Computed values

## NiCuSb2 [P-3m1]
r2SCAN+rVV10 results
remark: doubtful: it includes the strain energy of another functional's geometry
energy of formation: -0.1 eV/atom

## hexagonal Sc$_{3}$PdAl$_{3}$Si$_{2}$ [P$\bar{6}$2m]
r2SCAN results
energy of formation: -0.8 eV/atom